{"formula": "NbO(PO4)", "sg": "Cmc21", "xc": "r²SCAN", "magnetic moment per atom [Bohr magnetons per atom]": 0.00}
{"formula": "orthorhombic TiTa₃PbB₄", "sg": "Immm", "xc": "r²SCAN", "magnetic moment per atom [Bohr magnetons per atom]": 0.00}
{"formula": "orthorhombic Ca₂Al₂Hf₂O₉", "sg": "Pbcn", "xc": "r²SCAN", "magnetic moment per atom [Bohr magnetons per atom]": 0.00}
{"formula": "tetragonal LiMg₄S₄Cl", "sg": "I4/mmm", "xc": "r2SCAN+rVV10", "magnetic moment per atom [Bohr magnetons per atom]": 0.00}
{"formula": "KHTe2O6F2", "sg": "P-1", "xc": "r2SCAN+rVV10", "magnetic moment per atom [Bohr magnetons per atom]": 0.00}
{"formula": "triclinic Pa₂U₂Hf₅P₁₀", "sg": "P1̄", "xc": "r²SCAN", "magnetic moment per atom [Bohr magnetons per atom]": 0.00}
{"formula": "AcNi2B2", "sg": "I4/mmm", "xc": "GGA-PBEsol", "magnetic moment per atom [Bohr magnetons per atom]": 0.00}
{"formula": "rhombohedral Cu₂GeI₄", "sg": "R3̄m", "xc": "r2SCAN+rVV10", "magnetic moment per atom [Bohr magnetons per atom]": 0.00}